Simulation summary

Formula	Space group	System	Method	Strain along the (0001) plane normal [%]
Ti<sub>3</sub>O	P312	+2% isotropic strain within the (0001) plane	DFT-PBEsol	-1.109
8H-ZnS	P63mc	+2.4% biaxial strain in the (0001) plane	DFT-r2SCAN	-1.392
InGaP<sub>2</sub>	P3m1	-1.6% isotropic strain within the (0001) plane	DFT-PBE	0.700
In<sub>2</sub>Al<sub>3</sub>P<sub>3</sub>As<sub>2</sub>	R3m	+1.6% isotropic strain within the (0001) plane	DFT-PBEsol	-0.895
Eu<sub>2</sub>SeTe	R-3m	+0.8% isotropic strain within the (0001) plane	DFT-PBE	-0.678
ScAlO3	R3c	+0.8% biaxial strain in the (0001) plane	DFT (LDA)	-0.655
molybdenum mononitride	P6<sub>3</sub>/mmc	-0.8% isotropic strain within the (0001) plane	DFT-PBEsol	0.458
In<sub>3</sub>GaSe<sub>3</sub>S	P3m1	-1% isotropic strain within the (0001) plane	PBE+D3(BJ)	0.664
phosphorus(III) bromide	P6<sub>3</sub>	-1% isotropic strain within the (0001) plane	r2SCAN+D3(BJ)	1.257
CuPt-ordered InGaSb<sub>2</sub>	-	-1.5% isotropic strain within the (0001) plane	DFT-PBEsol	0.840
Ge11C	P3m1	-0.8% biaxial strain in the (0001) plane	DFT-r2SCAN	0.276
KBBF (KBe<sub>2</sub>BO<sub>3</sub>F<sub>2</sub>)	R32	-2.25% isotropic strain within the (0001) plane	DFT-PBE	2.450